Sc6AsSe3S2 in C2/m was studied in r2SCAN meta-GGA, where its optical dielectric constant (real part, 633 nm) equals -2.5 and its Im(ε) at 633 nm equals 4.4.

Within r2SCAN+rVV10, In3SbS2 in Pmn2_1 is found to have an optical dielectric constant (real part, 633 nm) of 4.0 and an Im(ε) at 633 nm of 12.

Within r2SCAN meta-GGA, ZrCo2Pt in P4/mmm is found to have an optical dielectric constant (real part, 633 nm) of 19 and an Im(ε) at 633 nm of 39.

Within r2SCAN meta-GGA, yttrium vanadium nitride (Y3V2N6) in I4/mmm is found to have an optical dielectric constant (real part, 633 nm) of 13 and an Im(ε) at 633 nm of 7.7.